First-principles data

Compound & Symmetry & Case & Method & Remark & Decrease in the lattice contribution to the thermal conductivity at room temperature [%] & Defect contribution to the thermal resistivity at room temperature [m K/kW] \\
\hline
4H-SiC & P63mc & interstitial Al, 4H polytype, charge +1, no free-carrier scattering, 1e20 defects/cm³, averaged over directions & PBEsol (partly with r2SCAN force constants) + T-matrix and Boltzmann transport & the same calculation in r2SCAN missed its lab check on dopants that give free carriers; the defect's scattering is probably a little low; from a small supercell, whose images affect the defect strongly & 59 & 3.3 \\